First-principles data

ordered AlP0.75As0.25 (space group R3m, rhombohedral)
functional: PET-OMat-S+D3(BJ) (machine-learned potential)
remark: without LO-TO splitting
highest optical phonon frequency at Γ: 464 cm-1

Pd4InSn2Sb (space group Pmm2)
functional: DFT-HSE06
remark: without LO-TO splitting
highest optical phonon frequency at Γ: 176 cm-1